{"formula": "the aqueous cleavage of the Si-N bond of Si(NHSiH3)2F-NHSiH3 (a cluster model of silicon nitride) by H3PO4", "case": "3 further explicit waters, etchant at 1 mol/L, associative path", "xc": "LC-ωPBE-D3(BJ)/SMD//B3LYP-D4", "remark": "this method missed its lab check", "TS3 free energy vs. free reactants (Si-N bond rupture, 25 °C) [kJ/mol]": 12.3, "G_rel of the product complex (25 °C, reference: infinitely separated reactants) [kJ/mol]": -31.2}
{"formula": "Ga–O bond cleavage in the gallium silicate cluster model [Ga(OH)3–OSi(OH)3]⁻ by aqueous H3PO4", "case": "3 extra explicit H2O, [etchant] = 1 M, incoming ligand coordinates to the metal first", "xc": "PBE0-D3(BJ)/SMD//B3LYP-D4", "remark": "this method missed its lab check; no saddle was found, so a constrained structure stands in for it; includes the metal's uptake of water; the metal may hold too few waters; forms with a further bridge, which can be much lower, were left out", "TS3 free energy vs. free reactants (Ga-O bond rupture, 25 °C) [kJ/mol]": -16.9}
{"formula": "aqueous-phase scission of the silicon–germanium bond in Si(GeH3)(OH)2-GeH3 (a molecular model for SiGe) by HF", "case": "3 added explicit waters, c(etchant) = 1 mol/L, along the associative path", "xc": "LC-ωPBE-D3(BJ)/SMD//B3LYP-D4", "remark": "this method missed its lab check; in ωB97M-V/SMD it lies below a neighboring minimum, so is no barrier from that side", "G_rel of the 3rd TS (H transfer, T = 25 °C, zero at separated reactants) [kJ/mol]": 51.4}
{"formula": "the aqueous cleavage of the Si-N bond of Si(NH2)(OH)2-NH2 (a cluster model of silicon nitride) by F⁻", "case": "3 further explicit waters, etchant at 1 mol/L, associative path", "xc": "LC-ωPBE-D3(BJ)/SMD//B3LYP-D4", "remark": "this method missed its lab check; in ωB97M-V/SMD it lies below a neighboring minimum, so is no barrier from that side", "G_rel of the 3rd TS (H transfer, T = 25 °C, zero at separated reactants) [kJ/mol]": 34.7}
{"formula": "Nb–N bond scission in NbO(OH)2-NHNbO(OH)2 (oxidized Nb nitride surface cluster) by aqueous H2O2 with retention of the O–O bond", "case": "3 extra explicit H2O, [etchant] = 1 M, incoming ligand coordinates to the metal first", "xc": "ωB97M-V/SMD//B3LYP-D4", "remark": "this method missed its lab check; no saddle was found, so a constrained structure stands in for it; in ωB97M-V/SMD it lies below a neighboring minimum, so is no barrier from that side; includes the metal's uptake of water; the metal may hold too few waters; forms with a further bridge, which can be much lower, were left out", "TS3 free energy vs. free reactants (Nb-N bond rupture, 25 °C) [kJ/mol]": -40.2}
{"formula": "Si–O bond cleavage in Si(OH)F2-OSiH3 (SiO2 cluster model) by HF2⁻ and NH4⁺ in aqueous solution", "case": "explicit solvation by 3 extra waters, 1 molar etchant in preassociated form, associative channel", "xc": "PBE0-D3(BJ)/SMD//B3LYP-D4", "remark": "this method missed its lab check; in ωB97M-V/SMD it lies below a neighboring minimum, so is no barrier from that side", "Gibbs free energy change at 25 °C from the separated reactants to the third transition state (2 H transfers) [kJ/mol]": 14.2, "relative Gibbs energy of TS4 (hydrogen transfer, 25 °C, separated reactants taken as zero) [kJ/mol]": 13.0}
{"formula": "aqueous cleavage of the Si-Si bond of SiF-Si across the dimer of a nine-atom cage cut from Si(100) and capped with H (a cluster model of silicon) by HF", "case": "3 added explicit waters, c(etchant) = 1 mol/L, along the associative path", "xc": "ωB97M-V/C-PCM//B3LYP-D4", "remark": "this method missed its lab check; in ωB97M-V/SMD it lies below a neighboring minimum, so is no barrier from that side", "G_rel of the 3rd TS (H transfer, T = 25 °C, zero at separated reactants) [kJ/mol]": 61.8}
{"formula": "the aqueous cleavage of the Si-N bond of Si(NH2)2(OH)-NHSiH3 (a cluster model of silicon nitride) by NH2O⁻", "case": "3 further explicit waters, etchant at 1 mol/L, associative path", "xc": "PBE0-D3(BJ)/SMD//B3LYP-D4", "remark": "this method missed its lab check; in ωB97M-V/SMD it lies below a neighboring minimum, so is no barrier from that side", "TS3 free energy vs. free reactants (Si-N bond rupture, 25 °C) [kJ/mol]": 52.3}
{"formula": "H3PO4-facilitated water attack on cluster-modeled SiO2 (SiF3-OSi(OH)3) with Si-O bond rupture in an aqueous medium", "case": "3 added explicit waters, c(etchant) = 1 mol/L, along the associative path", "xc": "PBE0-D3(BJ)/SMD//B3LYP-D4", "remark": "this method missed its lab check; in ωB97M-V/SMD it lies below a neighboring minimum, so is no barrier from that side", "Gibbs free energy change at 25 °C from the separated reactants to the third transition state (2 H transfers) [kJ/mol]": 23.0}
{"formula": "aqueous-phase scission of the gallium–phosphorus bond in Ga(OH)2(H2O)-PH2 (a molecular model for GaP) by HF", "case": "1 further explicit water, etchant at 1 mol/L, a path on which the metal first binds the new group", "xc": "ωB97M-V/SMD//B3LYP-D4", "remark": "this method missed its lab check; in ωB97M-V/SMD it lies below a neighboring minimum, so is no barrier from that side; includes the metal's uptake of water; the metal may hold too few waters", "TS3 free energy vs. free reactants (Ga-P bond rupture, 25 °C) [kJ/mol]": -13.5}
{"formula": "aqueous-phase scission of the tungsten–oxygen bond in WO2(OH)-OWO2OH (a molecular model for WO3) by HCl", "case": "with 3 extra waters treated explicitly, 1 mol L⁻¹ preassembled etchant, metal first coordinates the incoming group", "xc": "ωB97M-V/SMD//B3LYP-D4", "remark": "this method missed its lab check; no saddle was found, so a constrained structure stands in for it; in ωB97M-V/SMD it lies below a neighboring minimum, so is no barrier from that side; includes the metal's uptake of water; the metal may hold too few waters; forms with a further bridge, which can be much lower, were left out", "TS3 free energy vs. free reactants (W-O bond rupture, 25 °C) [kJ/mol]": 6.5}
{"formula": "the aqueous cleavage of the Si-O bond of Si(OSiH3)2(OH)-OSiH3 (a cluster model of SiO2) by water (helped by F⁻)", "case": "3 further explicit waters, etchant at 1 mol/L, associative path", "xc": "LC-ωPBE-D3(BJ)/SMD//B3LYP-D4", "remark": "this method missed its lab check; in ωB97M-V/SMD it lies below a neighboring minimum, so is no barrier from that side", "G_rel of the 3rd TS (H transfer, T = 25 °C, zero at separated reactants) [kJ/mol]": 64.1}
{"formula": "the aqueous cleavage of the Si-H bond of Si(OH)3-H by F⁻", "case": "3 further explicit waters, etchant at 1 mol/L, associative path", "xc": "ωB97M-V/C-PCM//B3LYP-D4", "remark": "this method missed its lab check; in ωB97M-V/SMD it lies below a neighboring minimum, so is no barrier from that side", "G_rel of the 3rd TS (H transfer, T = 25 °C, zero at separated reactants) [kJ/mol]": 40.2}
{"formula": "oxidation of the Ga–P bond in the GaP cluster model Ga(OH)2(H2O)-PH2 by Br2 in aqueous solution", "case": "microsolvated by 3 additional H2O, c(etchant) = 1 mol/L, oxidation in multiple steps", "xc": "LC-ωPBE-D3(BJ)/SMD//B3LYP-D4", "remark": "this method missed its lab check; in ωB97M-V/SMD it lies below a neighboring minimum, so is no barrier from that side; the vibrations don't confirm a saddle; includes the metal's uptake of water; the metal may hold too few waters", "Gibbs energy of the third transition state relative to the separated reactants (Ga-Br forms and P-Br breaks, 25 °C) [kJ/mol]": -170.8}
{"formula": "SiH(OH)2–OSiH3 + HF/H3O⁺ reaction in water (Si–O cleavage, cluster model of hydrogen silsesquioxane)", "case": "explicit solvation by 3 extra waters, 1 molar etchant in preassociated form, associative channel", "xc": "r2SCAN-D4/SMD//B3LYP-D4", "remark": "this method missed its lab check; in ωB97M-V/SMD it lies below a neighboring minimum, so is no barrier from that side", "TS3 free energy vs. free reactants (Si-O bond rupture, 25 °C) [kJ/mol]": 36.1}
{"formula": "reaction of Si(NH2)(OH)2-NH2 (SiN cluster model) with liquid water to break the Si-N bond", "case": "associative pathway in pure water, 3 extra explicit H2O", "xc": "ωB97M-V/SMD//B3LYP-D4", "remark": "this method missed its lab check; in ωB97M-V/SMD it lies below a neighboring minimum, so is no barrier from that side", "Gibbs free energy change at 25 °C from the separated reactants to the third transition state (2 H transfers) [kJ/mol]": 51.4}
{"formula": "the aqueous cleavage of the Si-H bond of SiH(GeH3)F-H (a cluster model of SiGe) by OH⁻", "case": "3 further explicit waters, etchant at 1 mol/L, associative path", "xc": "r2SCAN-D4/SMD//B3LYP-D4", "remark": "this method missed its lab check; in ωB97M-V/SMD it lies below a neighboring minimum, so is no barrier from that side", "G_rel of the 3rd TS (H transfer, T = 25 °C, zero at separated reactants) [kJ/mol]": -2.2}
{"formula": "bond-cleaving attack of HF, accompanied by H3PO4, on the Si–N bond of the Si3N4 cluster model Si(NH2)2(OH)-NHSiH3 in water", "case": "explicit solvation by 3 extra waters, 1 molar etchant in preassociated form, associative channel", "xc": "r2SCAN-D4/SMD//B3LYP-D4", "remark": "this method missed its lab check; in ωB97M-V/SMD it lies below a neighboring minimum, so is no barrier from that side", "Gibbs free energy change at 25 °C from the separated reactants to the third transition state (2 H transfers) [kJ/mol]": -83.5}
{"formula": "Si nitride Si-N bond cleavage by OH⁻ (Si(NH2)3-NHSiH3 cluster, aqueous phase)", "case": "3 added explicit waters, c(etchant) = 1 mol/L, along the associative path", "xc": "ωB97M-V/C-PCM//B3LYP-D4", "remark": "this method missed its lab check; in ωB97M-V/SMD it lies below a neighboring minimum, so is no barrier from that side", "TS3 free energy vs. free reactants (Si-N bond rupture, 25 °C) [kJ/mol]": 72.2}
{"formula": "the aqueous cleavage of the Si-O bond of SiF3-OSi(OH)F2 (a cluster model of SiO2) by F⁻", "case": "3 further explicit waters, etchant at 1 mol/L, associative path", "xc": "PBE0-D3(BJ)/SMD//B3LYP-D4", "remark": "this method missed its lab check; in ωB97M-V/SMD it lies below a neighboring minimum, so is no barrier from that side", "G_rel of the 3rd TS (H transfer, T = 25 °C, zero at separated reactants) [kJ/mol]": -13.7}
{"formula": "aqueous cleavage of the Si-N bond of SiH3-NHSiH3 (a cluster model of hydrogen-rich nitride or polysilazane) by F⁻", "case": "3 added explicit waters, c(etchant) = 1 mol/L, along the associative path", "xc": "ωB97M-V/C-PCM//B3LYP-D4", "remark": "this method missed its lab check; no saddle was found, so a constrained structure stands in for it", "TS3 free energy vs. free reactants (Si-N bond rupture, 25 °C) [kJ/mol]": 77.0}
{"formula": "reaction of Si(NHSiH3)(NH2)2-NH2 (SiN cluster model) with liquid water to break the Si-N bond", "case": "associative pathway in pure water, 3 extra explicit H2O", "xc": "r2SCAN-D4/SMD//B3LYP-D4", "remark": "this method missed its lab check; in ωB97M-V/SMD it lies below a neighboring minimum, so is no barrier from that side", "G_rel of the 3rd TS (H transfer, T = 25 °C, zero at separated reactants) [kJ/mol]": -14.5}
{"formula": "wet-etch step in which OH⁻(aq) breaks the Si-Si bond of SiH(GeH3)(SiH3)-SiH3 (cluster model of SiGe)", "case": "3 added explicit waters, c(etchant) = 1 mol/L, along the associative path", "xc": "r2SCAN-D4/SMD//B3LYP-D4", "remark": "this method missed its lab check; in ωB97M-V/SMD it lies below a neighboring minimum, so is no barrier from that side", "G_rel of the 3rd TS (H transfer, T = 25 °C, zero at separated reactants) [kJ/mol]": 39.6}
{"formula": "H3PO4-promoted Si–N hydrolysis of the silicon nitride model cluster Si(NH2)2F-NH2 in water", "case": "3 added explicit waters, c(etchant) = 1 mol/L, along the associative path", "xc": "r2SCAN-D4/SMD//B3LYP-D4", "remark": "this method missed its lab check", "Gibbs free energy change at 25 °C from the separated reactants to the third transition state (2 H transfers) [kJ/mol]": -57.7, "ΔG(INT4) vs. separated reactants (adduct, 25 °C) [kJ/mol]": -59.3, "Gibbs energy of the fourth transition state relative to the separated reactants (Si-O forms and H transfer, 25 °C) [kJ/mol]": -34.7, "free energy of intermediate 5 (adduct) at 25 °C with respect to the separated reactants [kJ/mol]": -112.8, "ΔG(TS5, Si-N breaking) at 25 °C relative to separated reactants [kJ/mol]": -73.3, "G_rel of the product complex (25 °C, reference: infinitely separated reactants) [kJ/mol]": -119.8}
{"formula": "aqueous cleavage of the Si-O bond of SiF-O at a corner of the cage Si4O6, whose other corners bear H (a cluster model of SiO2) by water", "case": "associative pathway in pure water, 3 extra explicit H2O", "xc": "r2SCAN-D4/SMD//B3LYP-D4", "remark": "this method missed its lab check; in ωB97M-V/SMD it lies below a neighboring minimum, so is no barrier from that side", "ΔG‡ for Si-O cleavage with H transfer via TS3 measured from the separated reactants at 25 °C [kJ/mol]": 5.9}
{"formula": "the aqueous cleavage of the Si-Si bond of SiH2(OH)-Si(OH)3 (a cluster model of silicon) by HF", "case": "3 further explicit waters, etchant at 1 mol/L, associative path", "xc": "ωB97M-V/SMD//B3LYP-D4", "remark": "this method missed its lab check; in ωB97M-V/SMD it lies below a neighboring minimum, so is no barrier from that side", "Gibbs free energy change at 25 °C from the separated reactants to the third transition state (3 H transfers) [kJ/mol]": 66.9}
{"formula": "Si–O bond-breaking reaction of the SiO2 model cluster Si(OSiH3)2F-OSiH3 with HF and HCl in water", "case": "explicit solvation by 3 extra waters, 1 molar etchant in preassociated form, associative channel", "xc": "r2SCAN-D4/SMD//B3LYP-D4", "remark": "this method missed its lab check; in ωB97M-V/SMD it lies below a neighboring minimum, so is no barrier from that side", "TS3 free energy vs. free reactants (Si-O bond rupture, 25 °C) [kJ/mol]": 50.7}
{"formula": "aqueous-phase scission of the silicon–oxygen bond in Si(OH)F2-OSi(OH)3 (a molecular model for SiO2) by HF", "case": "3 added explicit waters, c(etchant) = 1 mol/L, along the associative path", "xc": "LC-ωPBE-D3(BJ)/SMD//B3LYP-D4", "remark": "this method missed its lab check; in ωB97M-V/SMD it lies below a neighboring minimum, so is no barrier from that side", "TS3 free energy vs. free reactants (Si-O bond rupture, 25 °C) [kJ/mol]": 34.0}
{"formula": "oxidation of the Ge–Si bond in the SiGe cluster model Ge(OH)2F-SiH3 by H2O2 in aqueous solution", "case": "microsolvated by 3 additional H2O, c(etchant) = 1 mol/L, oxidation in multiple steps", "xc": "ωB97M-V/SMD//B3LYP-D4", "remark": "this method missed its lab check; in ωB97M-V/SMD it lies below a neighboring minimum, so is no barrier from that side", "G_rel of the 3rd TS (H transfer, T = 25 °C, zero at separated reactants) [kJ/mol]": -27.9}
{"formula": "the aqueous cleavage of the Ga-O bond of [Ga(OH)3-OSi(OH)3]⁻ (a cluster model of a silicate of Ga) by HF", "case": "3 further explicit waters, etchant at 1 mol/L, a path on which the metal first binds the new group", "xc": "ωB97M-V/C-PCM//B3LYP-D4", "remark": "this method missed its lab check; in ωB97M-V/SMD it lies below a neighboring minimum, so is no barrier from that side; includes the metal's uptake of water; the metal may hold too few waters; forms with a further bridge, which can be much lower, were left out", "TS3 free energy vs. free reactants (Ga-O bond rupture, 25 °C) [kJ/mol]": -10.3}
{"formula": "the aqueous cleavage of the Ge-H bond of GeH(GeH3)(OH)-H (a cluster model of germanium) by F⁻", "case": "3 further explicit waters, etchant at 1 mol/L, associative path", "xc": "LC-ωPBE-D3(BJ)/SMD//B3LYP-D4", "remark": "this method missed its lab check; in ωB97M-V/SMD it lies below a neighboring minimum, so is no barrier from that side", "G_rel of the 3rd TS (H transfer, T = 25 °C, zero at separated reactants) [kJ/mol]": 147.6}
{"formula": "aqueous cleavage of the Si-O bond of Si(OH)2-O in the ring Si(OH)2O(SiH2O)2 (a cluster model of strained SiO2) by HF with H3O⁺", "case": "explicit solvation by 3 extra waters, 1 molar etchant in preassociated form, associative channel", "xc": "r2SCAN-D4/SMD//B3LYP-D4", "remark": "this method missed its lab check; in ωB97M-V/SMD it lies below a neighboring minimum, so is no barrier from that side", "TS3 free energy vs. free reactants (Si-O bond rupture, 25 °C) [kJ/mol]": 43.1}